formula, symmetry, system, method, remark, surface energy σ [J/m^2]
half-Heusler ZrNiGe(111) slab, -, no spin, r²SCAN+rVV10, -, 2.32
triclinic Ge34Sb5(001) slab, P-1, -, r²SCAN+rVV10, -, 0.53
cubic Ta24Os5Ir3(310) slab, Im-3, -, DFT-PBEsol, -, 3.30
cubic CaAl2O4(100) slab, Fd-3m, -, DFT-r2SCAN, may be polar, 1.74